compound & symmetry & functional & result \\
\hline
BeMg$_2$Se$_4$Zn & I$\bar{4}$2m & mBEEF & hole mass (harmonic mean over directions) 0.529 m_e \\
MgSbO2F & P21/m & rVV10 & hole mass (harmonic mean over directions) 1.778 m_e; shear modulus (Hill average) 32.38 GPa; Young's modulus (Hill average) 82.49 GPa; Poisson's ratio (Hill average) 0.274 \\
MgS$_2$SeTeZn$_3$ & Amm2 & AK13 & hole mass (harmonic mean over directions) 0.605 m_e \\
Al3GaPAsSb2 & Amm2 & r2SCAN+D4 & hole mass (harmonic mean over directions) 0.207 m_e; energy of mixing from Ga4PAsSb2 and Al4PAsSb2 in the Amm2 structure 7.018 meV/atom \\